Calculated properties

HF-modified H-Si(111) (originally one H on each top Si, 2.6 HF/nm² added), recoil ejection of SiF3 from the surface, single trajectory, recoil energy 5.535 eV, whole SiF<sub>3</sub> group kicked along the outward surface normal, 1 Si–Si bond to the surface, group's Si atom 0.65 Å below the topmost atom, 1.15 nm² cell, 0 K
functional: r2SCAN molecular dynamics
peak restoring force F<sub>max</sub> on SiF<sub>3</sub>: 2.31 eV/Å
outward normal displacement Δz of SiF<sub>3</sub> at the force maximum: 1.02 Å
outgoing polar angle θ<sub>out</sub> of SiF<sub>3</sub> at the point of escape: 9 °
in-plane COM kinetic energy of the outgoing SiF<sub>3</sub> as it escapes the surface: 0.02 eV
rotational and vibrational kinetic energy of SiF<sub>3</sub> on leaving the surface: 0.05 eV
slab KE as the SiF<sub>3</sub> fragment clears the surface: 0.38 eV